DFT results

* MgCu2SiSe4 [I-42m], (100) surface, 5.7 Å film: GAM (remark: doubtful: the cells may differ in a second way, such as a distortion that only some of them made, so their differences needn't come from the stated change) ionization energy 5.30 eV
* FeBiO4 [No. 109], (110) surface, thickness t = 4.8 Å: PBEsol ionization energy 5.85 eV
* Ba2InPbP, (010) film, about 10 Å thick (on the ordered crystal's own axes), with Al for the outermost In: HSE06 ionization energy 3.30 eV
* HgZn2Te3 [Imm2], (010) surface, 6.6 Å film: HSE06 ionization energy 5.49 eV
* KNaGdTaO5 [No. 129], (100) surface, thickness t = 8.5 Å: HISS ionization energy 5.60 eV
* SrGeOSe2 [P212121], (100) surface, 4.6 Å film: r2SCAN ionization energy 5.73 eV
* TiSnS2Se2 [No. 44], (110) surface, thickness t = 15.3 Å: PBEsol ionization energy 5.81 eV
* BaOsF6 [No. 166], (11-20) surface, thickness t = 7.5 Å: HSE06 ionization energy 6.60 eV
* clinopyroxene NaScGe2O6, (001) surface, thickness t = 10.7 Å: HSE06 ionization energy 6.89 eV
* In2TeSe [No. 8], ultrathin sheet, number of layers: 2: r²SCAN+D3(BJ) (remark: doubtful) ionization energy 5.40 eV
* Ag2HgSiS3Se [No. 8], (010) surface, thickness t = 7.9 Å: SCAN+rVV10 ionization energy 6.28 eV
* cuprous oxide [No. 63], (100) surface, thickness t = 7.4 Å: HSE06 ionization energy 6.00 eV; vs lab value: Cu2O (Pn-3m): ionisation energy 5.15 eV (photoemission threshold)
* Rb3LaCl6 [No. 12], (010) surface, thickness t = 16.0 Å: HSE06 ionization energy 7.81 eV
* Ag2CdSiS2Se2 [No. 42], (110) surface, thickness t = 14.1 Å: PBEsol+D3 ionization energy 5.77 eV
* Pb3Sn2SeTe4 [No. 44], (100) surface, thickness t = 8.9 Å: HISS ionization energy 4.84 eV
* LaAt3 [No. 63], ultrathin sheet, thickness 1 layer: LDA ionization energy 5.64 eV
* BaCaCdAs2 [Cmc21], (100) surface, 4.4 Å film: PBEsol ionization energy 2.62 eV
* CuGeSiP3, (010) film, about 8 Å thick (on the ordered crystal's own axes), with As for the outermost P: vdW-DF3-opt1 ionization energy 5.15 eV
* InAl3N2P2 [No. 156], (11-20) surface, thickness t = 8.8 Å: HSEsol ionization energy 5.08 eV
* CdHgS2 [No. 33], (100) surface, thickness t = 10.8 Å: LDA ionization energy 5.96 eV
* RbLiCl2 [No. 129], (100) surface, thickness t = 11.8 Å: PBEsol ionization energy 6.45 eV
* Cd2HgTe3, (100)-oriented slab, thickness ≈ 14 Å, indexed as {11-20} in the underlying hexagonal cell: r2SCAN ionization energy 5.33 eV
* Rb4HfTe4 [I-42m], (110) surface, 10.5 Å film: PBEsol ionization energy 4.24 eV
* SbVO4 [No. 14], (001) surface, thickness t = 10.3 Å: HSE06 (remark: not the ground state) ionization energy 5.56 eV